| Compound | Symmetry | Case | Functional | Result |
|---|---|---|---|---|
| Fe3Co4 | C2/m | (311)-oriented surface | r2SCAN | WF 4.87 eV |
| Sr3BiO5 | P-1 | - | r2SCAN | density 5.93 g/cm3; energy relative to competing phases 36 meV per atom; energy of cohesion 4.84 eV per atom |
| K2LiSb3O9 | Pnn2 | - | an optimally tuned hybrid (PBE-based, with a spin-orbit correction) | calculated band gap indirectness (E_dir − Eg) from the optimally tuned hybrid 0.00 eV |
| Al2IrO6 | P-31m | (10-11) surface | r2SCAN | E_surf 1.68 J/m^2 |
| In2SbTe5 | P1 | - | r2SCAN+rVV10 | calculated band-gap energy 0.00 eV |
| La12Cu5AlSi3S28 | P3 | - | rev-vdW-DF2 | formation energy from the elements -1.70 eV per atom |
| Sr2AgGe | Amm2 | - | r2SCAN+rVV10 | rigidity modulus 19 GPa; modulus of elasticity in tension 50 GPa |
| Sr3RuSb3 | P63/mcm | - | r2SCAN | volume per atom 33.3 A^3/atom |
| SrCu3O3 | P6_122 | - | r2SCAN | site magnetic moment (max.) 0.26 Bohr magnetons; magnetisation μ0M 0.11 T; unsigned degree of spin polarisation at EF 90 %; energetic preference for ferromagnetism over the lowest-lying alternative ordering 8 meV per magnetic atom |
| Ca2MgZnAs2Cl2 | P3m1 | - | HSE06 | net spin moment 0.00 μB per atom |
| SrLa2CoO6 | Cmmm | - | r2SCAN+U | density 5.52 g/cm3; energy relative to competing phases 43 meV per atom |
| La2YCuO5 | R3m | - | r2SCAN | net spin moment 0.00 μB per atom |
| NaRuO3 | Imma | - | r2SCAN | density 5.31 g/cm3; energy relative to competing phases 42 meV per atom; energy of cohesion 4.55 eV per atom |
| alpha-quartz SiO2 | - | - | diffusion Monte Carlo on cohesion (with LDA's fixed nodes, against r2SCAN) | diffusion Monte Carlo correction to the cohesive energy 0.04 eV per atom |
| CaTi2CN2 | P-3m1 | - | r2SCAN | net spin moment 0.00 μB per atom |
| Fe2O(O2)2 | Imm2 | - | r2SCAN+U | net spin moment 0.00 μB per atom |